{"compound": "a-SiO₂ with an OH site density of 4.1 sites/nm²", "system": "HfCl4 adsorbed on a full inhibitor layer of butanoic acid (bound by nPrCOOH + OH* → C4H7O2* + H2O; 3.4 per nm²), less one molecule per cell,, lateral cell area: 1.45 nm²", "method": "transition-state theory on ωB97M-V//r²SCAN+rVV10", "remark": "not checked against measurements; one patch of a glass that a learned potential made; the slab has a lower form; with estimated vibrations", "Arrhenius activation energy for molecular desorption (250 °C) [eV]": 2.03, "common logarithm of k_des in s⁻¹ for the molecularly adsorbed species leaving intact at 150 °C": -6.2, "common logarithm of k_des in s⁻¹ for the molecularly adsorbed species leaving intact at 250 °C": -1.6, "common logarithm of k_des in s⁻¹ for the molecularly adsorbed species leaving intact at 350 °C": 1.6}
{"compound": "amorphous Si3N4 with 4.3 NH2 and 4.3 NH per nm²", "system": "RuO4 adsorbed on a full inhibitor layer of hexafluoroacetylacetone (enol) (bound by Hhfac + NH2* → C5HO2F6* + NH3; 1.7 per nm²), less one molecule per cell,, 1.16 nm² cell", "method": "transition-state theory on optB88-vdW//r²SCAN+rVV10", "remark": "not checked against measurements; one patch of a glass that a learned potential made; the slab has a lower form; with estimated vibrations", "Arrhenius activation energy for molecular desorption (250 °C) [eV]": 0.74, "common logarithm of k_des in s⁻¹ for the molecularly adsorbed species leaving intact at 150 °C": 6.5, "common logarithm of k_des in s⁻¹ for the molecularly adsorbed species leaving intact at 250 °C": 8.3, "common logarithm of k_des in s⁻¹ for the molecularly adsorbed species leaving intact at 350 °C": 9.4}